| Formula | Symmetry | Method | Crystal density [g/cm^3] | Energy relative to the most stable decomposition products [meV/atom] | Cohesion energy [eV atom⁻¹] | Density of states at the Fermi level [per eV per atom] |
|---|---|---|---|---|---|---|
| GdYCo4B4 | #123 | r2SCAN | 7.34 | 1 | 5.69 | 0.32 |
| Zr2Ni2GaSb | #115 | PBE | 7.41 | -47 | 5.24 | 0.02 |